With GGA-PBEsol, we obtain for SnIn3Ag8 (R3m, no. 160) (+1% uniaxial strain along [0001]) an electronic DOS in a window of about ±0.4 eV centered on the Fermi energy of 0.341 states/eV per atom, a ΔE vs. the undeformed cell of 0.402 meV per atom and a uniaxial stress (tension positive) of 0.774 GPa.